Calculated properties

At the r²SCAN, by a search for non-collinear orders level, Mn3GaN (Pm-3m) shows a net magnetisation with non-collinear spins allowed of 0.00 μB per formula unit.